Calculated properties

Crystal	Symmetry	Theory	Remark	Magnetic moment [μB per atom]
lanthanum iron antimonide La₁₂Fe₆Sb	Im3̄, #204	r²SCAN	the magnetic order is undecided	0.0
lithium beryllium titanium fluoride LiBeTiF₇	P2₁3, #198	r2SCAN+U	-	0.0
gold tin germanide AuSn₅Ge	R3m, #160	r²SCAN	-	0.0
Sb2F5	C2	r2SCAN+rVV10	-	0.0
Ag₃PtSbTe₄	Pca2₁, #29	r2SCAN+rVV10	-	0.0
As₅F₃	P3̄, #147	r2SCAN+rVV10	-	0.0
bismuth tungsten oxide BiW₂O₇	P1̄, #2	r2SCAN+U	-	0.0
bismuth telluride Bi₄Te₅	C2/m, #12	r2SCAN+rVV10	-	0.0
KCN	P1, #1	r²SCAN	-	0.0
Th₂COTe	Cccm, #66	r2SCAN+rVV10	-	0.0
wurtzite BP	P6₃mc, #186	r²SCAN	-	0.0
Si₅B₂₄	P1, #1	r2SCAN+rVV10	-	0.0
indium aluminum arsenide InAlAs₂	Pna2₁, #33	r2SCAN+rVV10	-	0.0
Mo3Be4B4	I4/mmm	r²SCAN	-	0.0
aluminum tungsten oxide AlWO₅	P4̄2₁m, #113	r2SCAN+rVV10	-	0.0
Li7Zr2O9	Cm	r2SCAN+rVV10	-	0.0
barium molybdenum oxide BaMo₂O₇	P2₁/c, #14	r²SCAN	-	0.0
Sr2FeAuS4	C2/c	r²SCAN	-	0.0
cadmium manganese titanium oxide CdMn₃Ti₂O₈	Imm2, #44	HSE	-	0.0
manganese chromium oxide Mn₃CrO₆	Ia3̄, #206	r2SCAN+U	-	1.5
potassium lithium sulfide KLiS	P4/nmm, #129	r2SCAN+rVV10	-	0.0
L10 CrPt	P4/mmm	r²SCAN	-	0.0
hafnium tantalum carbide Hf₂TaC	C222₁, #20	r²SCAN	-	0.0
cobalt palladium selenide CoPd₂Se₂	Ibam, #72	r²SCAN	-	0.0
zinc gallium germanide Zn₂Ga₃Ge₅	P4̄2m, #111	r²SCAN	-	0.0
La2SiO4	Pm	r²SCAN	-	0.0
Fe₇CoRh₆ intermetallic	R3̄, #148	r²SCAN	-	2.2
calcium yttrium hafnium selenide CaY₂HfSe₆	R3̄m, #166	r²SCAN	-	0.0
Ta3Be16C10	P4/mmm	r²SCAN	-	0.0
ZnGa₂GeN₄	Cmc2₁, #36	r²SCAN	-	0.0
LiBeAlO3	R3m	r²SCAN	-	0.0
aluminum bismuth phosphide Al₅BiP₄	I4̄, #82	r2SCAN+rVV10	-	0.0